Computed values

IGZO (InGaZnO4) (P2/m), vacant Zn site adjacent to an Al atom occupying a Ga lattice site, Ga and Zn ordered in rows, charge -1, spin 1/2, about C1 symmetry, nucleus: Zn with 4 O at 1.97 to 1.99 Å, 1.99 Å from the atom with the most spin; HSE06 (remark: this charge is never the stable one; the isotropic part lacks core polarization); principal component of A(⁶⁷Zn) with the smallest absolute value -14.5 MHz; middle ⁶⁷Zn A-tensor principal value (ordered by magnitude) -15.0 MHz; principal component of A(⁶⁷Zn) with the largest absolute value -18.2 MHz
zinc oxide (ZnO), O interstitial, charge +1, spin 1/2, about C1 symmetry, nucleus: Zn with 4 O at 1.97 to 1.98 Å, 2.92 Å from the atom with the most spin; HSE06 (remark: the isotropic part lacks core polarization); principal component of A(⁶⁷Zn) with the smallest absolute value -0.79 MHz; middle ⁶⁷Zn A-tensor principal value (ordered by magnitude) -1.42 MHz; principal component of A(⁶⁷Zn) with the largest absolute value -1.48 MHz